crystal & symmetry & case & theory & result \\
\hline
V2Ir3Zn & P4/mmm & at 4.5 GPa & PBEsol+DMFT & long-time d-shell moment in the paramagnet (maximum over sites) 0.331 μ_B; max. instantaneous d moment 1.833 μ_B; QP mass enhancement 1.253 \\
orthorhombic Mn3Cu2Ag3 & #71 & - & PBEsol+DMFT & long-time d-shell moment in the paramagnet (maximum over sites) 3.890 μ_B; max. instantaneous d moment 3.963 μ_B \\
tetragonal CuNi5Zn2 & #139 & - & PBEsol+DMFT & long-time d-shell moment in the paramagnet (maximum over sites) 0.279 μ_B; max. instantaneous d moment 0.999 μ_B; QP mass enhancement 1.883 \\
trigonal PbMn2Cl6 & #162 & -2% [0001] uniaxial strain & PBEsol+DMFT & long-time d-shell moment in the paramagnet (maximum over sites) 4.851 μ_B; max. instantaneous d moment 4.865 μ_B \\